Calculated properties

Calculations on the (112̄0) surface plane of rhombohedral Zn₃Al in R3̄m (4.2 Å thick film) with LDA (remark: doubtful: it includes the strain energy of another functional's geometry) yield a specific surface energy of 1.48 J/m².
Calculations on the (10-10) surface of Zn6S5Se in P31m (17.2 Å film) with r2SCAN yield a specific surface energy of 0.49 J/m².
Calculations on the (110) surface plane of zircon-type ScVO₄ in I4₁/amd (4.8 Å thick film) with r²SCAN+D3(BJ)-ATM (remark: doubtful: it includes the strain energy of another functional's geometry) yield a specific surface energy of 0.99 J/m².
Calculations on the (112̄0) surface plane of rhombohedral Co₃PdNi in R3m (7.6 Å thick film) with PET-OMat-S (machine-learned potential) yield a specific surface energy of 1.99 J/m².
Calculations on the (110) surface plane of cubic RbNa₂Bi in Fm3̄m (14.1 Å thick film) with LDA yield a specific surface energy of 0.44 J/m².
With PBEsol, we obtain for the (001) surface plane of monoclinic Sc₄FeTe in C2/c (7.6 Å thick film) a specific surface energy of 1.30 J/m².
Calculations on the (010) surface plane of orthorhombic Rb₂AgTaS₄ in Fddd (6.8 Å thick film) with LDA (remark: doubtful: it includes the strain energy of another functional's geometry) yield a specific surface energy of 0.23 J/m².
With PBEsol, we obtain for the (010) surface of Ca2Pt2Cd in Immm (5.8 Å film) a specific surface energy of 1.15 J/m².